Simulation summary

According to rev-vdW-DF2, C2H5 adsorbed on Si-terminated CoSi2(111) has a d(C_ads–Si_surf), shortest of 1.92 angstrom, an intramolecular C–H bond length of the adsorbed species of 1.10 angstrom and a C–C bond distance in the adsorbate of 1.53 angstrom.